DFT results

| Crystal | Symmetry | Case | Functional | Remark | Result |
|---|---|---|---|---|---|
| (101) surface of α-cristobalite SiO2 with 4.9 Q³ silanols/nm² | - | band of the rock of CH2 bonded to C and N (mixed with the skeletal bend at CH2 bonded to two C; the 4th highest in wavenumber of 4 such; one mode per cell) at the reacting site after the step O-H* + SiMe3(NC4H8) → O-SiMe2(NC4H8)* + CH4, cell covering 1.6 square nanometres | GGA-PBEsol | not checked against measurements; the product may have lower forms; rough, from few k-points | IR band intensity per simulation cell (sum over both field directions parallel to the surface) 7.4 km/mol |
| the reaction SiH3N(CH3)2* → N(CH3)2* + SiH3* on Si-terminated NbSi2(10-12) precovered with 3.9 CH3O per nm² | - | 1.53 nm² cell | harmonic transition-state theory on optB88-vdW//rev-vdW-DF2 | the same calculation in rev-vdW-DF2 missed its lab check on clean surfaces' barriers; an adsorbed state may be short-lived; only an estimate, as no saddle converged; may be too fast, as any rise to the separated fragments isn't counted; further bonds break past the saddle | log10 of the forward rate constant in s⁻¹ at 200 °C 10.1; log10 of the forward rate constant in s⁻¹ at 300 °C 10.6; log10 of the forward rate constant in s⁻¹ at 400 °C 10.9 |
| MoP | P-6m2 | Sn migration by the vacancy mechanism, on P's site, paired with a vacancy of P | RPBE on r²SCAN geometries | not checked against measurements; activation energies built on it missed their lab check | E_m in the (001) plane 2.06 eV; upper bound on the 3D migration barrier 3.68 eV; peak energy of the highest impurity–vacancy exchange step, measured from the most strongly bound impurity–vacancy pair 2.06 eV |
| one HCl molecule on free-standing monolayer h-BN with a triangular 16-atom hole (ten B and six N) whose 12 rim atoms are replaced by O | - | faces of the relaxed defect differ, and one is labelled the upper face | RPBE-D3(0) on r²SCAN+rVV10 geometries | r2SCAN+rVV10 missed its lab check on the few such cases measured; partly strain, at r2SCAN+rVV10's lattice constant; only a gas that has settled in a well meets a barrier | energy at the top of the permeation barrier, measured from the gas-phase level -0.209 eV |
| bare germanium (001) surface with a 2×1 reconstruction | - | gain peak (mostly the antisymmetric C-H stretch of CH3 bonded to Si) in the infrared difference spectrum (after less before, reacting groups only, field normal to the surface, 20 cm-1 line width) of the step SiH3CH3(g) → SiH2CH3* + H* (at the two atoms of one dimer (bare Ge and bare Ge)), cell covering 2.6 square nanometres | r²SCAN+rVV10 | the product may have lower forms | harmonic frequency ω 3094 cm⁻¹ |
| bare amorphous InGaZnO4 | - | band of the symmetric C-H stretch of CH3 bonded to Al (the lower in wavenumber of 2 such; one mode per cell) at the reacting site before the step AlMe2* → AlMe* + Me* (earlier: AlMe3 monomer dissociates at its bond to Me), 1.2 nm² cell | rev-vdW-DF2 | not checked against measurements; one small patch, and a learned potential made the glass | IR intensity per cell with the field normal to the surface 3.7 km/mol |
| In-Ga-Zn oxide (amorphous, 1:3:2 metal atomic ratio) | - | O atom (bonded to 2 In and 2 Zn; 3.70 Å from the defect) at an O vacancy (charge +2; the missing O was bonded to 1 In, 1 Ga and 2 Zn; nearest metals Ga at 2.0 Å, Zn at 2.1 Å, Zn at 2.5 Å, In at 2.7 Å and Ga at 3.5 Å) | LAK on r²SCAN geometries | such values missed their lab check; a learned potential made the glass; includes a lasting rearrangement of the glass | ¹⁷O quadrupole coupling constant (C_Q) -1.91 MHz |
| IrCl3 adsorbed on Ir(111) with an O precoverage of 9.7 nm⁻² | - | 1.03 nm² of surface per periodic cell | rev-vdW-DF2 | this method missed its lab check on clean surfaces; the layer rearranges into a higher form than its reference, and a lower one may exist; it may split as it lands; the search may have missed a lower arrangement of the layer | ΔΔE_ads vs. clean surface (positive = weaker binding) 1.90 eV |
| initially clean, unterminated 4H-SiC(11-20) after adsorbing 18.6 nm⁻² of H | - | simulation cell with a 1.07 nm² cross-section parallel to the surface | r²SCAN+rVV10 | a rebuilt layer, which a real surface needn't reach | mean net atomic charge (Bader) before modification, surface Si that gains 1 added H neighbours 2.75 e; Q_Bader (mean, after modification) of surface Si bonded to 1 added H 2.89 e; initial mean bond distance to back-bonded C neighbours, intact bonds, for surface Si that takes up 1 added H 1.794 Å; mean bond distance from surface Si carrying 1 added H to its back-bonded C neighbors, intact bonds, after modification 1.868 Å |
| HCl-loaded (2.0 per nm²) GaN(10-10) with one OH bound to each top Ga and one H bound to each top N | - | removal of one surface atom as NH3(g), simulation cell with a 0.99 nm² cross-section parallel to the surface | RPBE//r²SCAN+rVV10 | not checked against measurements; an upper bound | lowest-energy removal cost among the sites examined, any ligands taken off the surface -0.23 eV |
| reaction Al(iPr-amd)(CH3)* → Al(iPr-amd)* + CH3* on Al-terminated NiAl(100) | - | iPr-amd: N,N'-diisopropylacetamidinate | harmonic transition-state theory on optB88-vdW//rev-vdW-DF2 | the same calculation in rev-vdW-DF2 missed its lab check on barriers; a much lower path may exist | log10 of the forward rate constant in s⁻¹ at 200 °C 2.2; log10 of the forward rate constant in s⁻¹ at 300 °C 4.5; log10 of the forward rate constant in s⁻¹ at 400 °C 6.1; log10 of the reverse rate constant in s⁻¹ at 300 °C, per site at unit coverages 4.0 |
| Ru(0001) (clean surface) | - | ordered monolayer of the amine C18H39N (R-NH2 → RNH2*, R = octadecyl), 3.97 × 10¹⁴ molecules/cm², 1 per cell | BEEF-vdW on rev-vdW-DF2 geometries | this kind of calculation missed its lab check; such changes were mostly too negative | WF shift vs. uncoated substrate -2.69 eV |
| near-interface Zn_Si in a-SiO2/a-InGaZnO4 (model 2) | - | z = 1.9 Å into a-SiO2 (z = 0 at interface 2), bonding neighbors: 4 O | r²SCAN | one site in one model; shallow levels aren't counted; includes a wider rearrangement of the stack | lowest-formation-energy charge state with the Fermi level at the valence band edge of amorphous InGaZnO4 0.00 e; stable defect charge for the Fermi level at the bottom of the conduction band of amorphous InGaZnO4 -2 e |
| beta-Ga2O3 | C2/m | Al on Ga's site next to Li on Ga's site, charge -2, on the Ga site with 6 O at 1.94 to 2.07 Å | r²SCAN | - | atoms-in-molecules (AIM) charge of one gallium atom 2.7 Å from the defect's center 2.00 e; atoms-in-molecules (AIM) charge of one gallium atom 2.8 Å from the defect's center 1.89 e; atoms-in-molecules (AIM) charge of one oxygen atom 3.2 Å from the defect's center -1.39 e; q_Bader(O) for one atom 3.4 Å from the defect center (lower of 2 distinct values at this distance) -1.37 e; q_Bader(O) for one atom 3.4 Å from the defect center (higher of 2 distinct values at this distance) -1.31 e; atoms-in-molecules (AIM) charge of one oxygen atom 3.5 Å from the defect's center -1.31 e |
| cubic perovskite strontium titanate | - | Re replacing Ti | r²SCAN with HSE06 band edges | a further charge may be stable | highest thermodynamically stable charge state 3 e |
| a perfect crystal of fcc Cu | - | pulled normal to (771) at 0 K with the lateral lattice held and no shear, in its smallest cell, which allows no slip | r²SCAN | not checked against measurements | peak normal stress σ_max in an ab initio tensile test 21.9 GPa |